First-principles data

crystal	system	method	remark	result
an isolated pair of neutral Na and Au atoms	lowest electronic state found, classical scattering by the repulsive part of the potential, by centre-of-mass energy	scalar-relativistic r2SCAN	not checked against measurements	transport cross section at 100 eV 3.78 Å²; transport cross section at 300 eV 2.28 Å²; transport cross section at 1000 eV 1.17 Å²; transport cross section at 3000 eV 0.584 Å²
an isolated pair of neutral S and Ti atoms	lowest electronic state found, classical scattering by the repulsive part of the potential, by centre-of-mass energy	scalar-relativistic r2SCAN	not checked against measurements	transport cross section at 100 eV 3.18 Å²; transport cross section at 300 eV 1.91 Å²; transport cross section at 1000 eV 0.885 Å²; transport cross section at 3000 eV 0.391 Å²
two-atom system of uncharged C and P in free space	CM-frame energies, classical scattering off the repulsive wall of the lowest electronic state found	scalar-relativistic ωB97M-V	not checked against measurements	transport cross section at 100 eV 1.92 Å²; transport cross section at 300 eV 0.952 Å²; transport cross section at 1000 eV 0.391 Å²; transport cross section at 3000 eV 0.145 Å²
two-atom system of uncharged Mn and Xe in free space	CM-frame energies, classical scattering off the repulsive wall of the lowest electronic state found	scalar-relativistic CCSD(T)	not checked against measurements	transport cross section at 100 eV 4.69 Å²; transport cross section at 300 eV 2.87 Å²; transport cross section at 1000 eV 1.51 Å²
an isolated pair of neutral Be and Pd atoms	lowest electronic state found, classical scattering by the repulsive part of the potential, by centre-of-mass energy	scalar-relativistic Hartree-Fock	not checked against measurements	transport cross section at 100 eV 2.21 Å²; transport cross section at 300 eV 1.23 Å²; transport cross section at 1000 eV 0.545 Å²; transport cross section at 3000 eV 0.230 Å²
two-atom system of uncharged Ca and Ge in free space	CM-frame energies, classical scattering off the repulsive wall of the lowest electronic state found	scalar-relativistic Hartree-Fock	not checked against measurements	transport cross section at 100 eV 3.93 Å²; transport cross section at 300 eV 2.25 Å²; transport cross section at 1000 eV 1.09 Å²; transport cross section at 3000 eV 0.545 Å²
two-atom system of uncharged Ca and V in free space	CM-frame energies, classical scattering off the repulsive wall of the lowest electronic state found	scalar-relativistic ωB97M-V	not checked against measurements	transport cross section at 100 eV 3.25 Å²; transport cross section at 300 eV 1.88 Å²; transport cross section at 1000 eV 0.966 Å²; transport cross section at 3000 eV 0.450 Å²
two-atom system of uncharged F and Sc in free space	CM-frame energies, classical scattering off the repulsive wall of the lowest electronic state found	scalar-relativistic LDA	not checked against measurements	transport cross section at 100 eV 2.14 Å²; transport cross section at 300 eV 1.26 Å²; transport cross section at 1000 eV 0.608 Å²; transport cross section at 3000 eV 0.248 Å²
two-atom system of uncharged P and Ta in free space	CM-frame energies, classical scattering off the repulsive wall of the lowest electronic state found	scalar-relativistic r2SCAN	not checked against measurements	transport cross section at 100 eV 3.97 Å²; transport cross section at 300 eV 2.45 Å²; transport cross section at 1000 eV 1.28 Å²; transport cross section at 3000 eV 0.655 Å²
an isolated pair of neutral Ne and P atoms	lowest electronic state found, classical scattering by the repulsive part of the potential, by centre-of-mass energy	scalar-relativistic PBE0	not checked against measurements	transport cross section at 100 eV 2.21 Å²; transport cross section at 300 eV 1.29 Å²; transport cross section at 1000 eV 0.546 Å²; transport cross section at 3000 eV 0.217 Å²
two-atom system of uncharged I and Pt in free space	CM-frame energies, classical scattering off the repulsive wall of the lowest electronic state found	scalar-relativistic r2SCAN	not checked against measurements	transport cross section at 100 eV 5.71 Å²; transport cross section at 300 eV 3.84 Å²; transport cross section at 1000 eV 2.24 Å²; transport cross section at 3000 eV 1.26 Å²
two-atom system of uncharged C and Cs in free space	CM-frame energies, classical scattering off the repulsive wall of the lowest electronic state found	scalar-relativistic r2SCAN	not checked against measurements	transport cross section at 100 eV 3.15 Å²; transport cross section at 300 eV 1.75 Å²; transport cross section at 1000 eV 0.812 Å²; transport cross section at 3000 eV 0.351 Å²
two-atom system of uncharged Ne and Cs in free space	CM-frame energies, classical scattering off the repulsive wall of the lowest electronic state found	scalar-relativistic PBE0	not checked against measurements; the basis may hold a barely bound electron too tightly	transport cross section at 3000 eV 0.497 Å²
an isolated pair of neutral In and Te atoms	lowest electronic state found, classical scattering by the repulsive part of the potential, by centre-of-mass energy	scalar-relativistic PBE0	not checked against measurements	transport cross section at 100 eV 5.53 Å²; transport cross section at 300 eV 3.63 Å²; transport cross section at 1000 eV 2.07 Å²; transport cross section at 3000 eV 1.12 Å²
two-atom system of uncharged Ni and Pt in free space	CM-frame energies, classical scattering off the repulsive wall of the lowest electronic state found	scalar-relativistic CCSD(T)	not checked against measurements; less sure, as one determinant describes the pair poorly	transport cross section at 100 eV 4.27 Å²
an isolated pair of neutral Li and Sb atoms	lowest electronic state found, classical scattering by the repulsive part of the potential, by centre-of-mass energy	scalar-relativistic LDA	not checked against measurements	transport cross section at 100 eV 2.19 Å²; transport cross section at 300 eV 1.17 Å²; transport cross section at 1000 eV 0.488 Å²; transport cross section at 3000 eV 0.196 Å²